Computed values

* MgSn2HgTe4 in P2/m, neutral Sn vacancy defect (v_Sn) (site 2 of 2), 32-atom supercell, referenced to the pure elements: DFT-PBEsol formation enthalpy 0.52 eV
* Li2BaMnV2O8 in P-3, neutral Li interstitial, 42-atom cell, from the pure elements: N12 (remark: doubtful: it includes the strain energy of another functional's geometry) formation enthalpy 0.19 eV
* HfRhAs in Pnma, neutral B interstitial (B_i), 24-atom supercell, referenced to the pure elements: MACE-MPA-0 (machine-learned potential) formation enthalpy 2.03 eV
* SrPd2Au4 in I4/mmm, neutral Pd vacancy defect (v_Pd), 28-atom supercell, referenced to the pure elements: DFT (r2SCAN) formation enthalpy 1.29 eV
* ScCo2NiC in P4/mmm, neutral Co on the Ni site (Co_Ni), 30-atom supercell, referenced to the pure elements: SevenNet-l3i5 (machine-learned potential) formation enthalpy -0.05 eV
* Bi2Sb2S3Se3, neutral S on the Bi site (S_Bi) (3-fold site) in a sheet, 30-atom supercell, referenced to the pure elements: SevenNet-l3i5 (machine-learned potential) formation enthalpy 1.31 eV
* Ba2Pt4Ga3Sn in P-4m2, neutral Sn on the Pt site (Sn_Pt) (site 2 of 3), 30-atom supercell, referenced to the pure elements: r2SCAN+SOC (remark: doubtful: it includes the strain energy of another functional's geometry) formation enthalpy 1.07 eV
* CaGa2Al in Pnma, neutral Ca-on-Ga antisite (4-fold site), 32-atom cell, from the pure elements: PET-OMAD-S (machine-learned potential) formation enthalpy 1.31 eV